Computed values

DFT (PBE) predicts that rhombohedral K3TaTe4 (No. 161) has an energy of formation of -0.79 eV/atom.

r2SCAN meta-GGA predicts that Na2PdS2 (Immm) (no spin) has a volume of 19.7 Å³/atom.